Computed values

Formula, Symmetry, System, Method, Remark, Result
zinc-blende AsGa, #216, vanadium on the Ga site, DD-RSH-CAM, this method missed its lab check on levels, luminescence band width at 300 K for capture of a hole by the defect with charge -1 0.25 eV
O4SiZr, #141, W interstitial, DFT-HSE06, a lower state may be missing; this method missed its lab check on levels, emission linewidth at 300 K for electron capture by the +3 charge state 0.65 eV
hexagonal CdSe, -, Sb on the Cd site, DFT-HSE06, a charge may not be stable, emission linewidth at 300 K for electron capture by the +2 charge state 0.35 eV
wurtzite BeO, #186, Zr on the Be site, DFT-HSE06, -, luminescence band width at 300 K for capture of a hole by the defect with charge +1 0.82 eV
hexagonal GaN, -, Co interstitial, DFT-HSE06, a lower state may be missing; this method missed its lab check on levels, emission linewidth at 300 K for electron capture by the +2 charge state 0.54 eV
zinc-blende AlAs, -, Pb on the Al site, DD-RSH-CAM, a lower state may be missing; this method missed its lab check on levels, luminescence band width at 300 K for capture of a hole by the defect with charge 0 0.26 eV
α-N4Si3, -, "Fe on the Si site, 6c site, 4-fold coordinated by nitrogen, average site–N distance 1.74 Å", DFT-HSE06, this method missed its lab check on levels, luminescence band width at 300 K for capture of a hole by the defect with charge -2 0.63 eV
2H-Se2W, #194, Ir on the W site, DFT-HSE06, -, emission linewidth at 300 K for electron capture by the +1 charge state 0.17 eV